Relaxed structures from a DFT study of these cases:
- a Si dangling bond (backed by three C) with N in place of the Si near the interface of nitrided SiO2 on the polar faces of 4H-SiC
- a Si dangling bond (backed by three C) near the interface of nitrided SiO2 on the polar faces of 4H-SiC

They can include metastable forms and reference structures, such as a clean host or a free molecule. Learned potentials proposed many of the starting structures, and made any amorphous part.

A periodic cell (C83H2N14O62Si121, charge +4), relaxed in r2SCAN:
282
Lattice="11.0972 0 0 -0.4268 11.089 0 -0.4669 -0.38 26.8402" pbc="T T T"
C 7.981 0.71 0.537
C 3.261 7.252 0.635
C 0.232 7.916 0.64
C 2.019 2.063 0.71
C 6.315 6.508 0.733
C 10.121 2.946 0.787
N 5.001 1.384 0.924
C 1.204 5.046 0.858
N 8.385 8.791 0.892
N 5.403 9.581 0.864
N 2.452 10.268 0.944
N 10.541 10.977 0.901
N 7.085 3.613 0.97
N 4.18 4.278 0.973
N 9.235 5.83 1.007
Si 7.107 10.031 1.231
Si 1.572 0.346 1.348
Si 9.714 1.151 1.289
Si 6.678 1.906 1.336
Si 5.03 7.892 1.277
Si 1.999 8.603 1.331
Si 10.045 9.316 1.287
Si 3.745 2.584 1.351
Si 0.753 3.322 1.416
Si 8.767 4.132 1.417
Si 5.825 4.766 1.43
Si 2.929 5.484 1.423
Si 8.052 7.089 1.4
Si 4.142 10.781 1.353
Si -0.166 6.226 1.456
C 1.579 0.38 3.248
C 9.685 1.134 3.205
C 6.709 1.858 3.238
C 4.982 7.771 3.181
C 2 8.49 3.209
C 10.134 9.231 3.202
C 7.128 10.029 3.175
C 4.143 10.738 3.247
C 3.709 2.591 3.257
C 0.741 3.333 3.29
C 8.827 4.088 3.293
C 5.849 4.827 3.299
C 2.875 5.56 3.291
C -0.125 6.285 3.308
C 7.968 7.055 3.276
Si 8.83 10.499 3.834
Si 6.275 0.15 3.872
Si 3.284 0.877 3.89
Si 0.294 1.611 3.882
Si 8.4 2.358 3.884
Si 5.419 3.088 3.895
Si 2.446 3.824 3.912
Si 10.54 4.557 3.918
Si 7.549 5.323 3.915
Si 4.574 6.058 3.898
Si 1.585 6.78 3.902
Si 9.688 7.534 3.9
Si 6.698 8.307 3.853
Si 3.712 9.024 3.866
Si 0.719 9.755 3.871
C 8.839 10.477 5.745
C 6.277 0.137 5.777
C 3.289 0.873 5.786
C 0.299 1.606 5.778
C 8.412 2.349 5.782
C 5.431 3.089 5.788
C 2.445 3.833 5.799
C 10.546 4.567 5.801
C 7.554 5.32 5.8
C 4.577 6.061 5.789
C 1.584 6.79 5.795
C 9.686 7.534 5.788
C 6.691 8.281 5.763
C 3.71 9.004 5.769
C 0.73 9.732 5.769
Si 1.585 0.373 6.398
Si 9.691 1.11 6.392
Si 6.708 1.857 6.414
Si 3.728 2.598 6.412
Si 0.737 3.334 6.411
Si 8.834 4.081 6.408
Si 5.851 4.816 6.415
Si 2.874 5.559 6.414
Si -0.128 6.296 6.411
Si 7.978 7.041 6.404
Si 4.993 7.778 6.404
Si 2.01 8.507 6.422
Si 10.12 9.253 6.403
Si 7.129 9.996 6.39
Si 4.141 10.73 6.406
C 1.584 0.366 8.28
C 9.688 1.105 8.278
C 6.706 1.859 8.311
C 3.73 2.603 8.293
C 0.732 3.339 8.296
C 8.824 4.089 8.289
C 5.845 4.814 8.31
C 2.875 5.563 8.299
C -0.137 6.309 8.296
C 7.98 7.043 8.307
C 4.993 7.777 8.306
C 2.009 8.511 8.324
C 10.125 9.261 8.302
C 7.13 9.993 8.294
C 4.137 10.73 8.306
Si -0.114 -0.102 8.935
Si 7.987 0.626 8.928
Si 4.994 1.368 8.943
Si 2.032 2.083 8.896
Si 10.093 2.84 8.879
Si 7.131 3.585 8.942
Si 1.164 5.095 8.904
Si 9.267 5.802 8.933
Si 6.271 6.536 8.913
Si 8.421 8.77 8.907
Si 5.417 9.501 8.913
Si 4.14 4.324 8.951
Si 3.291 7.277 8.952
Si 0.299 8.02 8.956
Si 2.429 10.237 8.956
C 10.079 2.84 10.733
C -0.107 -0.091 10.839
C 4.987 1.367 10.838
C 2.038 2.076 10.76
C 7.134 3.583 10.842
C 1.163 5.119 10.77
C 6.275 6.534 10.83
C 8.428 8.777 10.825
C 5.414 9.492 10.833
C 7.988 0.619 10.853
C 4.141 4.328 10.86
C 9.261 5.807 10.868
C 3.295 7.275 10.882
C 0.291 8.02 10.866
C 2.423 10.234 10.866
Si 0.725 3.344 11.178
Si 7.974 7.059 11.362
Si 5.012 7.764 11.415
Si 7.122 9.976 11.376
Si 1.588 0.404 11.514
Si 9.713 1.144 11.452
Si 6.69 1.857 11.46
Si 3.696 2.603 11.478
Si 8.852 4.06 11.466
Si 5.854 4.797 11.479
Si 2.848 5.543 11.51
Si -0.123 6.289 11.515
Si 1.998 8.505 11.499
Si 10.146 9.291 11.474
Si 4.127 10.739 11.465
C 0.72 3.348 12.905
C 9.692 1.151 13.343
C 6.691 1.812 13.326
C 7.783 7.268 13.333
C 3.682 2.615 13.385
C 8.867 4.084 13.388
C 5.894 4.794 13.389
C 2.847 5.546 13.443
C 5.258 7.816 13.439
C 2.033 8.479 13.374
C 10.149 9.325 13.378
C 7.037 9.712 13.379
C 4.12 10.722 13.354
C 1.589 0.426 13.497
C -0.18 6.283 13.462
N 6.707 8.264 13.517
Si 0.351 1.843 13.931
Si 2.212 3.75 13.927
Si -0.394 4.401 13.949
Si 7.587 5.362 13.94
Si 6.214 0.087 13.995
Si 3.318 0.901 14.029
Si 8.385 2.352 13.959
Si 5.416 3.084 14.025
Si 9.642 7.663 13.995
Si 3.755 9.01 13.951
Si 8.815 10.495 13.959
Si 4.614 5.946 14.099
Si 1.559 6.752 14.112
Si 0.768 9.752 14.091
C 0.725 3.308 15.231
O 7.91 5.59 15.513
O 3.622 0.957 15.644
O 8.374 2.166 15.588
O 3.553 8.868 15.556
O 8.469 10.693 15.552
N 6.272 0.375 15.713
O 4.596 5.672 15.715
N 9.468 7.861 15.685
N 5.382 3.084 15.772
N 0.785 9.423 15.814
N 1.636 6.79 15.87
Si 7.892 0.735 16.228
Si 5.034 1.449 16.334
H 0.714 3.276 16.32
Si 2.174 8.415 16.317
Si 8.963 6.399 16.46
O 10.325 5.492 16.651
Si -0.594 8.825 16.719
Si 5.039 4.483 16.78
Si 0.593 6.26 17.185
O 6.165 5.162 17.725
O 0.017 7.697 17.713
O 7.903 0.839 17.794
O 3.928 3.927 17.848
O 8.2 6.822 17.779
O 2.619 8.402 17.835
O 9.82 9.778 17.809
O 4.891 1.508 17.937
O 1.135 5.649 18.593
Si 6.864 6.36 18.569
O 5.909 7.659 18.72
Si 3.991 2.591 18.792
O 0.241 0.721 18.912
O 2.51 2 18.995
Si 7.604 0.357 19.311
O 5.993 10.335 19.335
O 2.023 10.42 19.312
Si 10.011 10.5 19.252
Si 2.451 8.863 19.371
Si 1.713 0.752 19.602
Si 5.504 8.835 19.77
O 8.545 10.773 19.796
O 7.441 5.821 19.965
Si 0.678 6.367 20.026
O 3.915 8.8 20.033
O 10.143 6.212 20.12
O 1.413 7.831 20.08
O 7.426 1.716 20.158
O 4.642 2.817 20.237
O -0.372 9.808 20.569
Si 8.814 5.513 20.768
O 8.934 3.888 20.869
O 1.47 0.827 21.215
O 6.212 8.446 21.163
Si 7.936 2.701 21.355
O 1.211 5.636 21.377
Si 5.144 2.609 21.756
Si 0.221 10.65 21.848
O 6.565 3.368 21.93
O 5.422 1.057 22.157
O 8.602 6.126 22.245
O 7.579 10.438 22.177
O 8.679 1.838 22.513
Si 6.598 9.21 22.515
O 10.535 0.023 22.79
O 4.008 3.122 22.774
O 1.255 9.862 22.825
Si 8.982 0.324 23.002
Si 1.323 5.77 22.972
O 5.302 9.796 23.282
O 2.384 6.911 23.424
Si 5.266 0.227 23.535
Si 7.747 6.627 23.494
O 7.34 8.171 23.465
O 1.846 4.374 23.565
O 6.421 5.709 23.686
O -0.057 6.145 23.729
O 3.71 0.207 23.899
Si 3.199 3.655 24.044
Si 2.023 10.345 24.168
O 8.635 0.024 24.582
O 6.125 0.874 24.78
O 4.203 4.681 24.812
Si 5.306 5.851 24.822
O 8.661 6.567 24.824
O 4.592 7.311 24.764
Si 3.001 7.537 24.756
O 2.543 9.043 24.974
O 1.495 0.12 25.146
O 2.656 2.535 25.086
Si 10.141 6.045 25.052
O -0.056 2.166 25.203
O 8.253 2.391 25.351
Si 7.592 0.881 25.48
O 9.993 4.484 25.471
Si 1.421 1.652 25.659
Si 9.728 2.916 25.795
O 2.519 6.683 26.121
O -0.253 7.176 26.109
O 6.141 5.873 26.222
H 0.785 4.66 26.607

A periodic cell (C83H2N14O62Si121), relaxed in r2SCAN:
282
Lattice="11.0972 0 0 -0.4268 11.089 0 -0.4669 -0.38 26.8402" pbc="T T T"
C 7.988 0.701 0.545
C 2.029 2.059 0.715
C 3.289 7.286 0.694
C 0.211 7.947 0.686
C 10.132 2.939 0.797
C 6.343 6.514 0.755
N 5.008 1.377 0.924
C 1.218 5.057 0.865
N 8.377 8.785 0.887
N 5.408 9.565 0.866
N 2.452 10.249 0.942
N 10.546 10.97 0.898
N 7.098 3.607 0.972
N 4.196 4.283 0.973
N 9.253 5.822 1.006
Si 9.732 1.135 1.309
Si 5.03 7.851 1.28
Si 1.996 8.549 1.332
Si 10.049 9.288 1.296
Si 7.106 10.006 1.254
Si 1.579 0.324 1.361
Si 6.683 1.902 1.352
Si 3.76 2.588 1.363
Si 0.766 3.331 1.427
Si 8.78 4.134 1.432
Si 5.844 4.775 1.437
Si 2.947 5.513 1.427
Si 8.052 7.074 1.403
Si 4.141 10.757 1.361
Si -0.155 6.248 1.467
C 9.686 1.133 3.214
C 6.713 1.855 3.243
C 4.996 7.771 3.197
C 1.995 8.495 3.229
C 10.129 9.238 3.21
C 7.132 10.028 3.184
C 4.144 10.732 3.249
C 1.58 0.378 3.251
C 3.715 2.59 3.26
C 0.748 3.333 3.294
C 8.834 4.086 3.299
C 5.858 4.826 3.303
C 2.884 5.562 3.295
C -0.116 6.286 3.318
C 7.983 7.055 3.278
Si 8.841 10.486 3.845
Si 6.279 0.139 3.876
Si 3.289 0.869 3.891
Si 0.302 1.604 3.887
Si 8.41 2.352 3.891
Si 5.429 3.087 3.899
Si 2.456 3.827 3.915
Si 10.55 4.56 3.925
Si 7.56 5.326 3.921
Si 4.585 6.061 3.904
Si 1.594 6.785 3.909
Si 9.694 7.537 3.905
Si 6.702 8.296 3.857
Si 3.713 9.005 3.862
Si 0.725 9.738 3.873
C 6.278 0.137 5.778
C 3.292 0.873 5.786
C 0.303 1.607 5.78
C 8.415 2.35 5.785
C 5.434 3.09 5.789
C 2.449 3.833 5.8
C 10.551 4.568 5.805
C 7.56 5.322 5.802
C 4.582 6.06 5.792
C 1.59 6.789 5.8
C 9.693 7.536 5.791
C 6.698 8.281 5.765
C 3.714 9.003 5.769
C 0.732 9.736 5.772
C 8.841 10.48 5.752
Si 1.585 0.37 6.399
Si 9.692 1.109 6.396
Si 6.709 1.857 6.416
Si 3.729 2.598 6.412
Si 0.738 3.335 6.413
Si 8.835 4.083 6.41
Si 5.854 4.82 6.418
Si 2.878 5.562 6.417
Si -0.125 6.303 6.413
Si 7.983 7.048 6.412
Si 4.997 7.782 6.41
Si 2.012 8.512 6.421
Si 10.123 9.258 6.407
Si 7.132 9.998 6.398
Si 4.143 10.729 6.407
C 1.588 0.367 8.281
C 9.692 1.105 8.278
C 6.709 1.859 8.308
C 3.734 2.602 8.293
C 0.737 3.339 8.296
C 8.829 4.089 8.286
C 5.851 4.816 8.307
C 2.88 5.563 8.298
C -0.131 6.31 8.294
C 7.985 7.044 8.303
C 4.997 7.776 8.299
C 2.012 8.511 8.322
C 10.127 9.261 8.301
C 7.131 9.994 8.29
C 4.141 10.728 8.304
Si -0.113 -0.104 8.935
Si 7.989 0.623 8.935
Si 4.999 1.365 8.94
Si 2.035 2.081 8.893
Si 10.094 2.839 8.877
Si 7.133 3.589 8.94
Si 4.146 4.326 8.949
Si 1.166 5.098 8.9
Si 9.268 5.808 8.938
Si 6.275 6.544 8.93
Si 8.418 8.773 8.924
Si 5.423 9.495 8.931
Si 3.296 7.28 8.957
Si 0.298 8.023 8.954
Si 2.434 10.236 8.954
C 10.084 2.839 10.732
C -0.106 -0.094 10.842
C 7.989 0.62 10.839
C 4.994 1.364 10.838
C 2.044 2.074 10.758
C 7.138 3.589 10.839
C 1.167 5.114 10.766
C 9.266 5.809 10.849
C 6.279 6.538 10.818
C 8.424 8.782 10.81
C 5.415 9.486 10.823
C 4.148 4.329 10.86
C 3.297 7.274 10.87
C 0.291 8.022 10.867
C 2.428 10.232 10.868
Si 0.732 3.34 11.168
Si 9.705 1.14 11.445
Si 6.704 1.857 11.45
Si 7.975 7.068 11.423
Si 7.116 9.972 11.442
Si 1.592 0.397 11.506
Si 3.707 2.601 11.469
Si 8.86 4.072 11.454
Si 5.867 4.82 11.476
Si 2.855 5.55 11.498
Si -0.126 6.286 11.501
Si 5.019 7.759 11.481
Si 2.003 8.496 11.494
Si 10.124 9.283 11.474
Si 4.146 10.723 11.463
C 0.729 3.341 12.896
C 9.696 1.152 13.344
C 6.697 1.829 13.322
C 7.848 7.206 13.295
C 7.066 9.795 13.335
C 3.692 2.612 13.381
C 8.878 4.088 13.381
C 5.907 4.816 13.393
C 2.851 5.541 13.44
C 5.197 7.792 13.408
C 2.026 8.479 13.382
C 10.131 9.317 13.387
C 4.139 10.71 13.358
C 1.596 0.42 13.498
C -0.168 6.277 13.457
N 6.716 8.259 13.718
Si 0.352 1.837 13.916
Si 8.396 2.362 13.942
Si 2.222 3.75 13.909
Si -0.387 4.399 13.921
Si 7.619 5.401 13.936
Si 6.262 0.074 13.969
Si 3.337 0.887 14.014
Si 5.431 3.104 13.999
Si 9.605 7.632 13.974
Si 3.773 8.979 13.951
Si 8.774 10.491 13.957
Si 4.623 5.998 14.076
Si 1.561 6.747 14.091
Si 0.747 9.744 14.075
C 0.732 3.31 15.215
O 7.912 5.52 15.549
O 3.639 0.961 15.641
O 8.383 2.179 15.582
O 3.526 8.917 15.569
O 8.535 10.714 15.587
N 6.297 0.38 15.708
O 4.593 5.682 15.711
N 9.474 7.829 15.687
N 5.389 3.09 15.761
N 0.76 9.431 15.822
N 1.631 6.798 15.87
Si 7.918 0.738 16.204
Si 5.06 1.449 16.303
H 0.719 3.283 16.305
Si 2.155 8.433 16.298
Si 8.96 6.371 16.445
Si 5.034 4.487 16.743
O 10.329 5.48 16.691
Si -0.612 8.804 16.704
Si 0.594 6.27 17.178
O 6.141 5.153 17.736
O 0.021 7.7 17.727
O 7.919 0.857 17.784
O 3.926 3.927 17.833
O 8.21 6.8 17.782
O 2.6 8.416 17.83
O 9.793 9.735 17.83
O 4.906 1.508 17.92
Si 6.866 6.348 18.546
O 1.141 5.661 18.602
O 5.923 7.658 18.713
Si 4.001 2.588 18.759
O 0.26 0.696 18.874
O 2.516 1.997 18.976
Si 10.011 10.491 19.236
Si 7.614 0.372 19.286
O 6.016 10.333 19.329
Si 2.455 8.86 19.361
O 2.048 10.426 19.351
Si 1.719 0.753 19.585
O 8.989 -0.268 19.801
Si 5.517 8.834 19.755
O 7.428 5.813 19.956
Si 0.674 6.378 20.025
O 3.927 8.794 20.015
O 7.409 1.723 20.145
O 10.134 6.216 20.12
O 1.418 7.84 20.092
O 4.632 2.804 20.222
O -0.374 9.819 20.569
Si 8.802 5.514 20.759
O 8.925 3.885 20.861
O 1.443 0.859 21.193
O 6.214 8.446 21.154
Si 7.919 2.702 21.344
O 1.19 5.654 21.387
Si 5.13 2.61 21.744
Si 0.217 10.673 21.841
O 6.55 3.378 21.91
O 5.437 1.065 22.155
O 8.58 6.122 22.231
O 7.598 10.417 22.168
O 8.653 1.83 22.5
Si 6.605 9.2 22.512
O 10.53 0.046 22.782
O 3.984 3.113 22.752
O 1.263 9.894 22.806
Si 8.972 0.323 23.006
Si 1.294 5.781 22.991
O 5.313 9.806 23.266
O 2.349 6.919 23.44
Si 5.28 0.235 23.538
O 1.832 4.37 23.541
Si 7.731 6.6 23.498
O 7.338 8.153 23.454
O 6.398 5.695 23.667
O -0.096 6.127 23.73
O 3.719 0.222 23.872
Si 3.183 3.658 24.034
Si 2.038 10.351 24.162
O 8.622 0.008 24.574
O 4.591 7.312 24.691
O 6.139 0.872 24.778
O 4.197 4.676 24.778
Si 5.297 5.855 24.828
O 8.636 6.528 24.815
Si 2.994 7.518 24.788
O 2.577 9.053 24.935
O 1.506 0.126 25.128
O 2.646 2.531 25.065
Si 10.129 6.048 25.093
O -0.054 2.152 25.206
O 8.271 2.367 25.347
Si 7.601 0.866 25.513
O 9.989 4.465 25.458
Si 1.424 1.649 25.679
Si 9.736 2.908 25.819
O 2.529 6.695 26.117
O -0.284 7.143 26.116
O 6.131 5.857 26.206
H 0.796 4.682 26.615

A periodic cell (C83H2N14O62Si121, charge -1, net moment 1 μB), relaxed in r2SCAN:
282
Lattice="11.0972 0 0 -0.4268 11.089 0 -0.4669 -0.38 26.8402" pbc="T T T"
C 7.988 0.704 0.545
C 2.029 2.062 0.713
C 3.288 7.29 0.695
C 0.21 7.95 0.686
C 10.132 2.942 0.797
C 6.342 6.518 0.755
N 5.007 1.38 0.922
C 1.217 5.061 0.863
N 8.377 8.788 0.886
N 5.408 9.568 0.865
N 2.452 10.252 0.94
N 10.546 10.973 0.897
N 7.097 3.611 0.97
N 4.195 4.287 0.971
N 9.253 5.826 1.004
Si 9.732 1.137 1.312
Si 5.029 7.855 1.284
Si 1.996 8.553 1.334
Si 10.049 9.291 1.299
Si 7.106 10.009 1.258
Si 1.579 0.326 1.364
Si 6.683 1.905 1.354
Si 3.76 2.591 1.365
Si 0.766 3.335 1.428
Si 8.779 4.138 1.434
Si 5.844 4.779 1.439
Si 2.946 5.517 1.43
Si 8.051 7.078 1.406
Si 4.142 10.76 1.365
Si -0.156 6.252 1.469
C 1.581 0.381 3.25
C 9.687 1.137 3.213
C 6.713 1.859 3.241
C 4.996 7.776 3.197
C 1.995 8.499 3.229
C 10.129 9.241 3.209
C 7.132 10.032 3.184
C 4.145 10.736 3.248
C 3.715 2.594 3.257
C 0.749 3.337 3.292
C 8.834 4.091 3.297
C 5.858 4.831 3.3
C 2.885 5.566 3.294
C -0.116 6.29 3.316
C 7.983 7.059 3.277
Si 8.841 10.49 3.849
Si 6.28 0.143 3.881
Si 3.29 0.872 3.896
Si 0.304 1.608 3.889
Si 8.41 2.356 3.893
Si 5.428 3.092 3.901
Si 2.457 3.831 3.917
Si 10.55 4.564 3.927
Si 7.56 5.331 3.925
Si 4.586 6.066 3.908
Si 1.594 6.789 3.913
Si 9.693 7.541 3.909
Si 6.702 8.3 3.863
Si 3.713 9.009 3.867
Si 0.725 9.741 3.878
C 6.28 0.14 5.777
C 3.294 0.875 5.786
C 0.306 1.611 5.776
C 8.416 2.355 5.782
C 5.434 3.095 5.783
C 2.452 3.837 5.797
C 10.552 4.573 5.802
C 7.56 5.327 5.8
C 4.583 6.066 5.791
C 1.591 6.794 5.8
C 9.692 7.54 5.791
C 6.699 8.286 5.766
C 3.714 9.007 5.77
C 0.732 9.739 5.773
C 8.841 10.483 5.751
Si 1.586 0.373 6.405
Si 9.696 1.114 6.397
Si 6.709 1.863 6.418
Si 3.731 2.602 6.416
Si 0.74 3.339 6.414
Si 8.836 4.088 6.412
Si 5.854 4.824 6.422
Si 2.88 5.566 6.422
Si -0.125 6.308 6.419
Si 7.983 7.054 6.42
Si 4.998 7.788 6.419
Si 2.013 8.516 6.429
Si 10.122 9.261 6.417
Si 7.133 10.002 6.409
Si 4.146 10.731 6.418
C 1.59 0.368 8.281
C 9.699 1.112 8.267
C 6.708 1.868 8.298
C 3.737 2.604 8.291
C 0.741 3.343 8.29
C 8.831 4.096 8.281
C 5.849 4.821 8.303
C 2.882 5.567 8.297
C -0.131 6.315 8.292
C 7.984 7.051 8.305
C 4.998 7.784 8.303
C 2.013 8.515 8.323
C 10.125 9.264 8.306
C 7.135 10.002 8.294
C 4.147 10.729 8.309
Si -0.113 -0.101 8.943
Si 7.994 0.64 8.935
Si 5.004 1.367 8.947
Si 2.038 2.082 8.896
Si 10.098 2.844 8.874
Si 7.134 3.595 8.94
Si 1.166 5.103 8.901
Si 9.266 5.814 8.945
Si 6.274 6.547 8.935
Si 8.414 8.78 8.949
Si 4.147 4.328 8.953
Si 3.299 7.284 8.966
Si 0.299 8.028 8.964
Si 5.433 9.5 8.956
Si 2.439 10.239 8.964
C 10.092 2.848 10.72
C -0.105 -0.093 10.843
C 8 0.651 10.806
C 4.999 1.364 10.839
C 2.046 2.071 10.754
C 7.139 3.6 10.829
C 1.164 5.118 10.759
C 9.262 5.816 10.848
C 6.271 6.532 10.811
C 8.416 8.784 10.831
C 5.433 9.486 10.845
C 4.144 4.325 10.858
C 3.298 7.273 10.872
C 0.292 8.026 10.869
C 2.436 10.231 10.872
Si 0.736 3.343 11.163
Si 9.71 1.152 11.449
Si 8.863 4.073 11.449
Si 7.953 7.064 11.444
Si 1.595 0.393 11.512
Si 6.712 1.87 11.454
Si 3.709 2.594 11.473
Si 5.864 4.817 11.482
Si 2.849 5.546 11.499
Si -0.133 6.291 11.504
Si 5.026 7.75 11.5
Si 2.007 8.495 11.503
Si 10.116 9.282 11.487
Si 7.136 10.017 11.502
Si 4.161 10.716 11.479
C 0.741 3.344 12.886
C 9.754 1.194 13.346
C 6.683 1.897 13.319
C 7.792 7.079 13.312
C 7.168 10.136 13.297
C 3.687 2.597 13.381
C 8.895 4.06 13.365
C 5.886 4.8 13.394
C 2.818 5.508 13.434
C 5.167 7.653 13.425
C 2.039 8.47 13.388
C 10.116 9.315 13.389
C 4.17 10.697 13.366
C 1.603 0.411 13.5
C -0.183 6.28 13.453
Si 6.313 0.132 13.939
Si 0.365 1.847 13.905
Si 8.41 2.36 13.929
Si 2.218 3.738 13.901
Si -0.383 4.395 13.907
Si 7.624 5.32 13.934
Si 8.787 10.564 13.937
Si 3.354 0.863 14.014
Si 5.424 3.108 13.99
Si 9.546 7.629 13.966
N 6.59 7.765 13.978
Si 3.815 8.949 13.959
Si 4.567 5.942 14.061
Si 1.548 6.738 14.081
Si 0.737 9.729 14.069
C 0.74 3.311 15.204
O 7.933 5.446 15.549
O 3.655 0.949 15.643
O 8.394 2.199 15.574
O 3.53 8.909 15.577
O 8.605 10.758 15.595
N 6.327 0.401 15.699
O 4.54 5.657 15.705
N 9.46 7.8 15.687
N 5.379 3.089 15.758
N 0.749 9.418 15.822
N 1.626 6.789 15.866
Si 7.948 0.748 16.189
Si 5.082 1.444 16.291
H 0.725 3.284 16.294
Si 2.15 8.426 16.283
Si 8.958 6.333 16.428
Si 5.01 4.477 16.731
O 10.336 5.457 16.697
Si -0.629 8.784 16.692
Si 0.592 6.262 17.168
O 6.112 5.153 17.732
O 0.012 7.687 17.725
O 7.941 0.868 17.778
O 3.912 3.917 17.836
O 8.216 6.756 17.776
O 2.586 8.409 17.824
O 9.776 9.703 17.839
O 4.917 1.502 17.916
Si 6.861 6.336 18.527
O 1.141 5.657 18.601
Si 4.003 2.574 18.746
O 5.939 7.661 18.702
O 0.264 0.672 18.861
O 2.518 1.982 18.975
Si 10.005 10.475 19.228
Si 7.622 0.376 19.268
O 6.024 10.334 19.322
Si 2.458 8.849 19.352
O 2.055 10.415 19.369
Si 1.718 0.74 19.577
Si 5.524 8.834 19.738
O 8.993 -0.259 19.808
O 7.415 5.807 19.951
Si 0.669 6.377 20.013
O 3.934 8.783 20
O 7.404 1.72 20.143
O 10.128 6.216 20.119
O 1.422 7.835 20.096
O 4.626 2.794 20.218
O -0.381 9.809 20.57
Si 8.792 5.515 20.747
O 8.92 3.885 20.859
O 6.212 8.448 21.146
O 1.43 0.858 21.186
Si 7.915 2.699 21.336
O 1.18 5.652 21.382
Si 5.126 2.605 21.735
Si 0.21 10.67 21.833
O 6.545 3.373 21.908
O 5.433 1.062 22.155
O 8.572 6.121 22.223
O 7.592 10.418 22.17
O 8.651 1.831 22.497
Si 6.599 9.199 22.505
O 3.984 3.111 22.749
O 10.526 0.042 22.782
O 1.259 9.897 22.803
Si 8.969 0.324 23.003
Si 1.287 5.78 22.983
O 5.308 9.803 23.264
O 2.341 6.919 23.438
O 7.331 8.151 23.449
Si 5.279 0.233 23.536
O 1.83 4.371 23.534
Si 7.727 6.599 23.49
O 6.394 5.694 23.666
O -0.1 6.125 23.73
O 3.717 0.221 23.875
Si 3.181 3.658 24.029
Si 2.034 10.353 24.159
O 8.622 0.011 24.573
O 4.586 7.313 24.681
O 6.139 0.869 24.776
O 4.194 4.677 24.774
Si 5.292 5.857 24.826
O 8.633 6.529 24.808
Si 2.988 7.518 24.784
O 2.571 9.053 24.93
O 1.504 0.129 25.125
O 2.643 2.533 25.06
Si 10.125 6.05 25.092
O -0.056 2.156 25.205
O 8.269 2.368 25.346
Si 7.601 0.865 25.514
O 9.984 4.466 25.456
Si 1.422 1.651 25.68
Si 9.734 2.91 25.82
O 2.53 6.697 26.116
O -0.288 7.146 26.114
O 6.125 5.864 26.203
H 0.796 4.687 26.613
